Calculated properties

We ran r²SCAN on Sc6NiTe2 [P-62m] and found that its net magnetic moment μ is 0.1 Bohr magnetons per atom. We ran r²SCAN on Pa7Te [Fm-3m] and found that its shortest Pa–Pa bond length is 3.26 angstrom and its shortest Pa–Te distance is 3.26 angstrom. We ran r2SCAN+rVV10 on C21H15FO [C2] and found that its F 2p PDOS per atom integrated over occupied states is 5.2 and its fluorine 2p band centre (filled states only, valence band top at zero) is -6.32 eV. We ran r2SCAN+rVV10 on C6H5NO2S3 [P21/c] and found that its C 2p PDOS per atom integrated over occupied states is 2.5, its carbon 2p band centre (filled states only, valence band top at zero) is -6.00 eV, its H 1s PDOS per atom integrated over occupied states is 0.7, its hydrogen 1s band centre (filled states only, valence band top at zero) is -5.57 eV, its O 2p PDOS per atom integrated over occupied states is 4.6 and its oxygen 2p band centre (filled states only, valence band top at zero) is -4.48 eV. We ran r²SCAN on SrCaCuGe3 [Fmmm] and found that its Cu 3d PDOS per atom integrated over occupied states is 9.8, its centroid of the occupied Cu 3d PDOS (EF = 0) is -3.38 eV, its Ge 4s PDOS per atom integrated over occupied states is 1.5, its centroid of the occupied Ge 4s PDOS (EF = 0) is -8.85 eV, its Ge 4p PDOS per atom integrated over occupied states is 3.4 and its centroid of the occupied Ge 4p PDOS (EF = 0) is -2.75 eV. When In5SnBi [P4/mmm] is calculated with r²SCAN, the volume per atom is 29 A^3/atom. When Sc3Rh3GeAs2 [P-62m] is calculated with r²SCAN, the reflectance at 450 nm is 45 %, the reflectance at 550 nm is 43 %, the reflectance at 633 nm is 42 % and the reflectance at 650 nm is 43 %. When Bi2ReO6 [Aea2] is calculated with r²SCAN, the shortest Re–O distance is 1.87 angstrom and the shortest Bi–O distance is 2.20 angstrom.